DFT results

At the LAK on r2SCAN geometries level, a Zn atom (bonded to 4 O at 1.95 to 2.08 Å) in low-density non-crystalline InGaZnO4 (mass density 5.24 g/cm³) (defect-free, quenched sample 7) (remark: such values missed their lab check; a learned potential made the glass) shows an electric quadrupole interaction constant C_Q(⁶⁷Zn) of 15.1 MHz.